Simulation summary

We ran r²SCAN on Sn2Cd2RbCs3Te8 (space group P222) and found that its cell volume per atom is 39.9 Å³ per atom.
We ran GGA-PBEsol on the (110) surface of PuRu (space group Pm-3m) (9.4 Å film) (remark: doubtful) and found that its ⟨dNN⟩ is 2.752 Å, its separation of the film's two opposite outermost atomic planes is 7.258 Å and its minimum interatomic distance is 2.632 Å.
We ran r²SCAN on Au2MgCa (10-10) (space group R-3m) (t_film = 9.4 Å) and found that its average DOS within approximately ±0.2 eV of the Fermi level is 0.387 states/eV per atom.
When IrRb4O4 (010) (space group C2/m) (t_film = 6.5 Å) is calculated with DFT-LDA, the largest on-site spin moment is 1.498 Bohr magnetons.
We ran HSE on neutral Nb_Mo in MoNb6TaC4 (space group P3m1) (48 atoms per supercell) and found that its average DOS within approximately ±0.4 eV of the Fermi level is 0.278 states/eV per atom.
When neutral V_Ga (next to 1 N) in Ga6NP5 (space group C222) (24-atom supercell, referenced to the pure elements) is calculated with r2SCAN+D4, the ΔEf is 4.38 eV.
We ran SevenNet-0 (machine-learned potential) on neutral Hf_Pt in Pt3Hf5 (space group P6_3/mcm) (Pt-rich environment, 32 atoms per supercell) and found that its ΔEf is 4.40 eV.
We ran r²SCAN on HoH2O2Cl (space group P2_1/m) and found that its magnetic moment per atom is 0.67 μB/atom.
When Pd2Au5Ag (space group Pbam) is calculated with HSE, the average DOS within approximately ±0.4 eV of the Fermi level is 0.237 states/eV per atom.
When KTl2F7 (space group Cmmm) is calculated with GGA-PBEsol, the formation energy is -2.03 eV atom⁻¹.
We ran PET-MAD-S 1.6 (machine-learned potential) on LaPtPdIn (space group P-6m2) and found that its formation energy is -0.95 eV atom⁻¹.
When Al_Ge (site 5 of 6) in Sn5Ge6Si5 (space group P1) (1/12 substitution) is calculated with PET-MAD-S 1.6 (machine-learned potential), the substitution energy is 0.02 eV.
When a neutral Ti-on-Mo antisite in TiMoMn4 (space group F-43m) (24-atom cell) is calculated with GGA-PBEsol, the average DOS within approximately ±0.4 eV of the Fermi level is 1.434 states/eV per atom.
When RhAuO2 (10-10) (space group P6_3/mmc) (t_film = 8.0 Å) is calculated with r2SCAN+D3(BJ), the conduction band minimum below the vacuum level is 4.81 eV.
When Zn18Mg3S9P2Te10 (space group P1) (middle one of the dopant pairs) is calculated with r²SCAN, the minimum P–P separation is 5.609 Å.
When neutral K_i in KICl2 (space group C2/c) (32 atoms per supercell) is calculated with GGA-PBEsol, the calculated largest gap near EF is 1.589 eV and the calculated HOMO-LUMO energy gap ΔEHL is 0.000 eV.